First-principles data

Ga3PAs2 (space group Imm2), (010) surface, 6.0 Å film
functional: HSE06@PBE
ionization potential: 5.57 eV